{"compound": "Hf4InAl", "space_group": "P-6m2", "method": "PBEsol", "remark": "without LO-TO splitting", "highest zone-center phonon frequency [cm-1]": 278}
{"compound": "VAu3Te4", "space_group": "P-43m", "method": "PBEsol", "calculated smallest direct gap [eV]": 0.736}